DFT results

PBE0-D3(BJ)//ωB97X-D3(BJ) run on gas-phase ion-pair formation e⁻ + SiF3(dmp) → SiF3⁻ + dmp⁺ (rearranged) + e⁻, dmp: 3-dimethylaminopropyl (remark: not checked against measurements) finished: thermochemical threshold at 0 K = 6.97 eV
B2GP-PLYP-D3(BJ)//ωB97X-D3(BJ) run on dissociative attachment process e + SI2 → I⁻ + SI in the gas phase (remark: not checked against measurements) finished: thermochemical threshold at 0 K = -1.36 eV
ωB97M-V//ωB97X-D3(BJ) run on gas-phase ion-pair formation e⁻ + BMeI → BI⁻ + CH3⁺ + e⁻ (remark: not checked against measurements) finished: thermochemical threshold at 0 K = 12.16 eV
PBE0-D3(BJ)//ωB97X-D3(BJ) run on the gas-phase dissociative electron attachment e⁻ + Zr(OMe)4(OH2) → Zr(OMe)3(OH2) + OCH3⁻ (remark: not checked against measurements) finished: thermochemical threshold at 0 K = 3.27 eV
PBE0-D3(BJ)//ωB97X-D3(BJ) run on gas-phase dissociative electron attachment e⁻ + GeH3(OMe) → GeH3⁻ + OCH3 (remark: not checked against measurements) finished: thermochemical threshold at 0 K = 1.91 eV
B2GP-PLYP-D3(BJ)//ωB97X-D3(BJ) run on dissociative attachment process e + MoHF4 → F⁻ + MoHF3 in the gas phase (remark: not checked against measurements) finished: thermochemical threshold at 0 K = 0.48 eV
CCSD(T)//ωB97X-D3(BJ) run on gas-phase electron-impact dissociative ionization e + PH(SiH3) → PH⁺ + SiH3 + 2e (remark: not checked against measurements) finished: thermochemical threshold at 0 K = 12.90 eV
B2GP-PLYP-D3(BJ)//ωB97X-D3(BJ) run on gas-phase ion-pair formation e⁻ + Si(OMe)3(OiPr) → Si(OMe)2(OiPr)⁺ + OCH3⁻ + e⁻ (remark: not checked against measurements) finished: thermochemical threshold at 0 K = 9.63 eV
PBE0-D3(BJ)//ωB97X-D3(BJ) run on gas-phase electron-impact dissociative ionization AlH3(C2H4) + e⁻ → H⁺ + AlH2(C2H4) + 2e⁻ (remark: not checked against measurements) finished: thermochemical threshold at 0 K = 16.24 eV
PBE0-D3(BJ)//ωB97X-D3(BJ) run on gas-phase EI fragmentation SnF2Cl + e⁻ → [SnFCl]⁺ + F + 2e⁻ (remark: not checked against measurements) finished: thermochemical threshold at 0 K = 13.04 eV
ωB97M-V//ωB97X-D3(BJ) run on the gas-phase dissociative ionization e⁻ + SnMe3(NHtBu) → SnMe3 + NHtBu⁺ (rearranged) + 2 e⁻ (remark: not checked against measurements) finished: thermochemical threshold at 0 K = 7.99 eV
PBE0-D3(BJ)//ωB97X-D3(BJ) run on gas-phase dissociative ionization e⁻ + SnMe3(OCH2CF3) → SnMe3⁺ + OCH2CF3 + 2 e⁻ (remark: not checked against measurements) finished: thermochemical threshold at 0 K = 9.85 eV
CCSD(T)//ωB97X-D3(BJ) run on the gas-phase dissociative electron attachment e⁻ + SiH2Me2 → SiHMe2 + H⁻ (remark: not checked against measurements) finished: thermochemical threshold at 0 K = 3.26 eV
CCSD(T)//ωB97X-D3(BJ) run on gas-phase negative ion formation via e⁻ + RhCl(CO) → Rh(CO)⁻ + Cl (remark: not checked against measurements; a ground state's spin is unsure) finished: thermochemical threshold at 0 K = 1.82 eV
B2GP-PLYP-D3(BJ)//ωB97X-D3(BJ) run on gas-phase negative ion formation via e⁻ + RuOI2 → RuI2⁻ + O (remark: not checked against measurements; a ground state's spin is unsure) finished: thermochemical threshold at 0 K = 2.05 eV
ωB97M-V//ωB97X-D3(BJ) run on gas-phase ion-pair formation e⁻ + Rh(MeCp)2 → Rh(MeCp)⁺ + MeCp⁻ + e⁻ (remark: not checked against measurements) finished: thermochemical threshold at 0 K = 8.42 eV
r2SCAN-D4//ωB97X-D3(BJ) run on gas-phase ion-pair formation e⁻ + ZrCpH → ZrH⁺ + Cp⁻ + e⁻ (remark: not checked against measurements) finished: thermochemical threshold at 0 K = 9.57 eV
B2GP-PLYP-D3(BJ)//ωB97X-D3(BJ) run on the gas-phase ion-pair formation e⁻ + RhMeF → RhMe⁺ + F⁻ + e⁻ (remark: not checked against measurements; spin-contaminated) finished: thermochemical threshold at 0 K = 8.43 eV
r2SCAN-D4//ωB97X-D3(BJ) run on dissociative attachment process e + MgFCl → F⁻ + MgCl in the gas phase (remark: not checked against measurements) finished: thermochemical threshold at 0 K = 2.57 eV
r2SCAN-D4//ωB97X-D3(BJ) run on the gas-phase ion-pair formation e⁻ + Zn(allyl)Cl → Zn(allyl)⁺ + Cl⁻ + e⁻ (remark: not checked against measurements) finished: thermochemical threshold at 0 K = 7.96 eV
ωB97M-V//ωB97X-D3(BJ) run on the gas-phase dissociative ionization e⁻ + HNEt2 → CH3CH2NHCH2 + CH3⁺ + 2 e⁻, parent molecule: diethylamine finished: thermochemical threshold at 0 K = 13.19 eV
PBE0-D3(BJ)//ωB97X-D3(BJ) run on gas-phase dissociative electron attachment e⁻ + BH2(NEt2) → BH2 + NEt2⁻ (remark: not checked against measurements) finished: thermochemical threshold at 0 K = 4.87 eV
r2SCAN-D4//ωB97X-D3(BJ) run on gas-phase dissociative electron attachment e⁻ + InMe(iBu) → InMe⁻ + iBu (remark: not checked against measurements) finished: thermochemical threshold at 0 K = 0.62 eV
ωB97M-V//ωB97X-D3(BJ) run on gas-phase dissociative ionization e⁻ + GaMe(NiPr2) → Ga(NiPr2)⁺ + CH3 + 2 e⁻ (remark: not checked against measurements) finished: thermochemical threshold at 0 K = 8.10 eV